Calculated properties

According to r2SCAN+rVV10, Zr substituting for Ta (site 1 of 2) in MnTa2S4Se2 (P3m1) (1 in 8) (remark: not the ground state) has a density of states within about 0.4 eV of the Fermi level of 0.412 states/eV per atom, a spin polarisation near the Fermi level of 15.52 %, a net spin moment of the cell of 15.17 μB and a largest spin moment on one atom of 3.380 μB.